Computed values

InAlPSb (R3m), -1.2% biaxial strain in the (0001) plane by DFT (r2SCAN) -> isotropic average of the lattice thermal conductivity tensor at 300 K 15.18 W/mK, κL perpendicular to c at 300 K 17.01 W/mK, κph ∥ c at 300 K 11.53 W/mK, isotropic average of the lattice thermal conductivity tensor at 300 K in the absence of isotopic disorder 15.25 W/mK
TlCu₂InCl₆ (R3̄, No. 148), at 1 GPa by DFT (r2SCAN) -> lowest optical-branch frequency at the BZ center (negative for an imaginary mode) 34.71 cm⁻¹